crystal, case, functional, remark, ¹⁷O QCC (C_Q) [MHz]
a-InGaZnO4, "O atom (bonded to 1 In, 1 Ga and 1 Zn; 3.22 Å from the defect) at an O vacancy (charge +2; the missing O was bonded to 1 In, 1 Ga and 1 Zn; nearest metals In at 2.2 Å, Ga at 2.4 Å, Zn at 2.7 Å, Zn at 2.8 Å and In at 3.2 Å)", LAK on r²SCAN geometries, "such values missed their lab check; a learned potential made the glass; the sign means little, as η is near 1", 5.44